* Mg5AgIn4 (P4/mmm), (100) surface, ending in 5 Mg over AgIn4: r2SCAN meta-GGA electron work function 3.5 eV
* Mg$_5$Pd$_{10}$Si$_{16}$ (110) (F$\bar{4}$3m), terminated by 4 Si over Mg: r2SCAN meta-GGA electron work function 4.4 eV
* CaY$_4$Ag$_5$ (100) (P4/mmm), terminated by 3 Ag (out of 5 Ag) over CaY$_4$: r2SCAN meta-GGA electron work function 3.8 eV
* Ti$_5$Si$_3$ (001) (I4/mcm), terminated by half a layer of Si over 2 Ti: r2SCAN meta-GGA electron work function 4.4 eV; vs expt.: Ti5Si3 (P63/mcm): work function = 3.71 eV
* Ca2Pt2Ge (C2/c), (001) surface, ending in Ca over 2 Pt: r2SCAN meta-GGA electron work function 2.4 eV
* ScZr$_2$N$_3$ (10$\bar{1}$1) (P$\bar{3}$m1), terminated by half a layer of Sc over N: r2SCAN meta-GGA electron work function 2.6 eV
* MgHfZn$_4$ (0001) (P6/mmm), terminated by 2 Zn over Hf: r2SCAN meta-GGA electron work function 4.6 eV
* Ba$_5$Sr$_4$ (101) (I4/mmm), terminated by Ba$_2$Sr over Ba$_2$Sr: r2SCAN meta-GGA electron work function 2.4 eV